Computed values

[HSE06+D3(BJ)] Ca2HgBr6 (C2/m, #12), nanosheet, 3 layers: ionization energy = 7.87 eV